DFT (r2SCAN) predicts that monoclinic Ag2 Cd1 Ge1 Se3 Te1 [Cm] ((010)-plane biaxial strain: -0.8%) has a largest Te–ligand distance in the first coordination shell of 2.823 Å and a strain along the (010) plane normal of 0.839 %. r2SCAN+rVV10 predicts that monoclinic Ge1 Sb1 Te3 [P2₁/m] (at p = 1 GPa) has a largest Te–ligand distance in the first coordination shell of 3.101 Å and a (V − V0)/V0 of -2.666 %. DFT (r2SCAN) gives monoclinic Li3 P1 Se3 Te1 [Cm] ((100)-plane biaxial strain: -0.75%) a largest Te–ligand distance in the first coordination shell of 2.947 Å and a strain along the (100) plane normal of 0.541 %. r2SCAN+D3(BJ) gives Sb4Se4TeS [P2/m] (-0.5% biaxial strain in the (001) plane) a largest Te–ligand distance in the first coordination shell of 3.096 Å and a strain along the (001) plane normal of 0.506 %.